the gas-phase addition OsO4 + HBr → OsO3(OH)Br / ωB97M-V//ωB97X-D3(BJ) / Eckart tunneling factor at the highest transition state (100 °C) 2.3 / Eckart tunneling factor at the highest transition state (200 °C) 1.7 / Eckart tunneling factor at the highest transition state (300 °C) 1.4 / Eckart tunneling factor at the highest transition state (400 °C) 1.3
amorphous gallium zinc oxide with an atomic Ga:Zn ratio of 5:1, Ga atom (neighbours O at 1.86, 1.87, 1.89 and 1.94 Å; nearest metal Ga at 2.86 Å; 1.79 Å from the defect) at an O vacancy with one H 2.9 Å away (charge 0; as H on metal; the missing O was bonded to 3 Ga; the metals nearest to the vacant site are Ga at 1.7 Å, Ga at 1.8 Å, Ga at 2.2 Å, Ga at 3.4 Å and Ga at 3.4 Å) / LAK on r²SCAN geometries (remark: a learned potential made the glass; this form is never the stable one in HSE06) / net s spin on the atom (in its PAW sphere) 0.012 electrons / net p spin on the atom (in its PAW sphere) 0.027 electrons / net d spin on the atom (in its PAW sphere) 0.020 electrons
rhombohedral HfO<sub>2</sub> (111) slab model (space group R3, No. 146, 5 cation layers, no substrate), indexed on a 5.1 × 5.1 × 5.1 Å cell, with 2 × (O replaced by 2 F) on each face per 44 Å² cell, faces named by its polarization as cut / r²SCAN+rVV10 (remark: not checked against measurements) / energy of the crystal that it was cut from relative to the bulk monoclinic (P21/c) phase 189.1 meV per cation
adsorbed CH<sub>3</sub>CHCH on Al/Ru-terminated RuAl(110) / rev-vdW-DF2 (remark: some starts fell apart, so it may be short-lived) / shortest bond from adsorbate C to surface Ru 2.08 Å / shortest bond from adsorbate C to surface Al 2.22 Å / longest C-H bond length within the adsorbate 1.12 Å / longest C-C bond length within the adsorbate 1.51 Å
the aqueous conversion of [La(H2PO4)2(H2O)7]⁺ (tricapped trigonal prismatic, singlet, ligand bound by 2 phosphoryl O, protonated at phosphoryl O ×4) to [La(H2PO4)2(H2O)6]⁺ (square antiprismatic, singlet, ligand bound by 2 phosphoryl O, protonated at phosphoryl O ×4), balanced by liquid water; ligand, in any protonation state: phosphate / ωB97M-V/SMD//B3LYP-D4 with no outer waters (remark: not checked against measurements) / standard Gibbs energy change at 25 °C -6.3 kJ/mol
SiC (No. 186), Na_i at a (4,1)-type SF on the (0001) plane, 4H polytype, Zhdanov symbol read towards the Si-terminated face, charge state q = +1 / r²SCAN (VASP) / Bader charge of Na (on the lowest site near the fault's middle) 0.7 e / shortest Na-C distance (on the lowest site near the fault's middle) 2.087 Å
unmodified platinum (111), ordered monolayer of the carboxylic acid C7H5F9O2 (R-COOH → RCOO* + ½ H2, R = 1H,1H,2H,2H-perfluorohexyl), coverage 3 molecules nm⁻², 1 per surface cell / optB88-vdW on rev-vdW-DF2 geometries (remark: not checked against measurements; noisy by about 0.05 eV) / work function of the uncoated surface 6.00 eV
α-cristobalite SiO<sub>2</sub>(101) surface with 4.9 single silanol groups per nm², surface O atom (bonded to H and Si, and to Zr of the adsorbate; 0.1 Å above the adsorbate-free surface's top heavy atom) beside the adsorbed product of the step O-Zr(NMe2)3* + H → O-Zr(NMe2)2(NMeCH2)* + H2 (earlier: Zr(NMe2)4 binds at O-H and loses NMe2 as HNMe2), areal coverage of 0.61 per square nanometer / r²SCAN ΔSCF on r²SCAN+rVV10 geometries (remark: its lab check passed, but had no case like this; the product may have lower forms) / core-level O 1s binding energy (from the vacuum level of the adsorbate-free surface, calibrated to one measured line) 538.99 eV / core-level O 1s binding-energy shift (relative to the substrate's own line) 1.01 eV / initial-state part of the O 1s shift (relative to the substrate's own line) 0.92 eV / final-state (screening) part of the O 1s shift (relative to the substrate's own line) 0.09 eV
a-InGaZnO (In:Ga:Zn = 1:2:1), O atom (bonded to 1 In, 1 Ga and 1 Zn; 3.91 Å from the defect) at interstitial H (charge -1; as H on metal; nearest metals In at 1.7 Å, Ga at 1.8 Å, Ga at 2.5 Å, Zn at 3.1 Å and Ga at 3.4 Å) / r²SCAN (remark: such values missed their lab check; a learned potential made the glass; usually not the lowest form at this charge; includes a lasting rearrangement of the glass) / quadrupole coupling C_Q of ¹⁷O 5.90 MHz / field-gradient asymmetry η 0.09
(10-14) MnCl<sub>2</sub> surface, top Mn atom (originally bonded to 5 Cl) carrying 1 NH2 (the surface has 1 Cl fewer), A = 1.58 nm² per surface cell / r²SCAN+rVV10 / Bader charge of the Mn atom 1.41 e / total Bader charge of the ligands -0.60 e / outward displacement of the Mn atom -0.03 Å / length of the Mn atom's shortest bond to the surface 2.44 Å / number of the Mn atom's remaining bonds to the surface 4
bilayer of GaSe-type GaInS2 (S-Ga-In-S from the bottom) on GaSe-type GaInS2 (S-In-Ga-S from the bottom) sliding from AbbA BccB to AbbA CaaC stacking, atomic planes listed from the bottom, A/B/C for anions and a/b/c for cations / HSE06-D3(BJ) on r²SCAN+rVV10 geometries (remark: not checked against measurements) / change in the electrostatic potential step (vacuum above minus below) -8.6 mV / switchable 2D polarization (half the magnitude of the change in the vertical dipole per area) 0.038 pC/m
Rh(111) (clean surface), N atom (in NH2; bonded to 2 H, and to 2 Rh of the surface) of the adsorbed product of the step NH3 → NH2* + H* (NH3 dissociates at a bond to H), areal coverage of 1.01 per square nanometer / r²SCAN ΔSCF on r²SCAN+rVV10 geometries (remark: not checked against measurements; the product may have lower forms) / core-level N 1s binding-energy shift (relative to N bonded to 3 H in gaseous NH3, after adding the adsorbate-free surface's work function) -2.33 eV / initial-state part of the N 1s shift (relative to N bonded to 3 H in gaseous NH3, after adding the adsorbate-free surface's work function) 2.50 eV / final-state (screening) part of the N 1s shift (relative to N bonded to 3 H in gaseous NH3, after adding the adsorbate-free surface's work function) -4.83 eV
a-InGaZnO (In:Ga:Zn = 1:3:6), Zn atom (bonded to 4 O; 3.23 Å from the defect) at interstitial H (charge -1; as H on metal; nearest metals Zn at 1.6 Å, Zn at 1.7 Å, Zn at 2.8 Å, Zn at 2.8 Å and Ga at 2.9 Å) / HSE06 on r²SCAN geometries (remark: such values missed their lab check; a learned potential made the glass; usually not the lowest form at this charge; includes a lasting rearrangement of the glass) / quadrupole coupling C_Q of ⁶⁷Zn 33.8 MHz
Sb-substituted Si dangling bond back-bonded to two C and one N near the interface between nitrided SiO<sub>2</sub> and 4H-SiC(11-20), 0.7 Å on the 4H-SiC side of interface 2 / HSE06 (remark: one site in one model; one charge is only metastable; this method missed its lab check) / transition level above valence band of 4H-SiC (0/-1) 3.95 eV / transition level above valence band of 4H-SiC (-1/-2) 4.03 eV
clean wurtzite ZnO(10-10) slab, ordered monolayer of the phosphonic acid C11H26NO3P (R-PO(OH)2 → RPO3H* + H*, R = 11-aminoundecyl, H* on a surface anion) / BEEF-vdW on rev-vdW-DF2 geometries (remark: not checked against measurements; a small difference, which magnifies errors; at one density or more, protons moved, so the layer isn't quite the equation's product) / reaction energy per added molecule (on going from 2.39 to 2.98 per nm², negative if favourable) -3.6 eV
an O vacancy near the interface of SiO2 on GaN(1-100), 0.7 Å into the amorphous SiO2 from interface 1 / r²SCAN (remark: one site in one model; shallow levels aren't counted) / stable charge with the Fermi level at the VBM of GaN 1 e / stable charge with the Fermi level at the CBM of GaN 0.00 e
first transition state in the aqueous cleavage of the Si-Si bond of SiH(OH)-SiH2 in the ring SiH(OH)(SiH2)5 (a cluster model of amorphous silicon) by HF, 3 further explicit waters, etchant at 1 mol/L, associative path; at this point: Si-F forms and 2 H transfers / B3LYP-D4/C-PCM / Si-Si distance (bond to the leaving group) 2.359 Å / magnitude of the imaginary frequency 538 cm-1 / Si-F distance (forming bond) 2.015 Å / angle between the forming bond and the bond to the leaving group 84 degrees
WCl<sub>5</sub> adsorbed on the clean La<sub>2</sub>O<sub>3</sub>(0001) surface of the hexagonal phase, coverage 0.83 × 10¹⁴ cm⁻², molecular state / r²SCAN+rVV10 / net Bader charge on the adsorbate -0.49 e / vacuum level shift on adsorption 1.04 eV / magnitude of the adsorbate's Hirshfeld spin moment 1.00 μB
Zn2SnO4 (P4122) with Al on 6.25% of the Zn sites (1.5×10²¹ cm⁻³), periodic array of neutral dopants, site beside 6 O, at the undoped r2SCAN lattice, site symmetry 2, no spin-orbit coupling / LAK on r²SCAN geometries (remark: the same calculation in HSE06 missed its lab check) / calculated change in the band gap (undoped host with as many electrons in jellium) -0.008 eV / rise of the absorption edge (undoped host with as many electrons in jellium) 1.353 eV / optical effective mass (undoped host with as many electrons in jellium) 0.465 m_e / unscreened plasma energy (undoped host with as many electrons in jellium) 2.14 eV
Si, complex formed by sulfur at a substitutional site and tellurium at a substitutional site, charge +1, spin 1/2, about Cs symmetry, nucleus: S with 3 Si at 2.29 to 2.31 Å, part of the defect, 2.31 Å from the atom with the most spin / HSE06 (remark: probably depends on the cell's size; sensitive to the k-mesh; the isotropic part lacks core polarization) / principal ³³S hyperfine value (smallest in size) 144 MHz / principal ³³S hyperfine value (middle in size) 144 MHz / principal ³³S hyperfine value (largest in size) 150 MHz
gas-phase reaction W(OH)2Cl4 + H2O → W(OH)3Cl3 + HCl / PBE0-D3(BJ)//ωB97X-D3(BJ) (remark: the same calculation in ωB97M-V missed its lab check on activation energies) / activation enthalpy at 298 K (from separated reactants, singlet path) 64.1 kJ/mol
TiSi (Pnma), Sb migration by the vacancy mechanism, on Si's site, paired with a vacancy of Si, axes b < c < a, rich limits set by the pure elements or spontaneous vacancies, ignoring other compounds / PBEsol on r²SCAN geometries (remark: the same calculation in r2SCAN missed its lab check; diffusion in real samples may be far faster) / activation energy of diffusion with equilibrium vacancies (Ti-rich) 4.24 eV / activation energy of diffusion with equilibrium vacancies (Si-rich) 5.95 eV
β-Si<sub>3</sub>N<sub>4</sub>(0001) surface with 6.0 NH<sub>2</sub>/nm² and 6.0 NH/nm², reaction N-SiHCl2* + NH2 → N-SiHCl(NH2)* + Cl (ligand's substitution by a radical; following N-H* + SiHCl3 → N-SiHCl2* + HCl; the grafted Si is bonded to one NH of the surface), lateral cell area of 1.50 nm² / transition-state theory on RPBE//r²SCAN+rVV10 (remark: not checked against measurements; a barrierless path may exist; a higher saddle may lie on the way; a lower path may exist; an electron probably moves on adsorption; the surface has already gained unpaired spins) / log10 of the rate constant of crossing the barrier in s⁻¹ (from the adsorbed state, 100 °C) 0.8 / log10 of the rate constant of crossing the barrier in s⁻¹ (from the adsorbed state, 200 °C) 3.5 / log10 of the rate constant of crossing the barrier in s⁻¹ (from the adsorbed state, 300 °C) 5.3 / log10 of the rate constant of crossing the barrier in s⁻¹ (from the adsorbed state, 400 °C) 6.5
Re (No. 194), unsupported (0001) film with a thickness of 0.89 nm, made, 4 atomic layers thick, [11-20] transport direction, T = 300 K / r²SCAN (remark: not checked against measurements) / ballistic conductance per width (Fermi level shifted by -0.2 eV) 15.9 G₀/nm / ballistic conductance per width (Fermi level shifted by -0.1 eV) 15.2 G₀/nm / ballistic conductance per width (Fermi level shifted by +0.1 eV) 12.1 G₀/nm / ballistic conductance per width (Fermi level shifted by +0.2 eV) 11.9 G₀/nm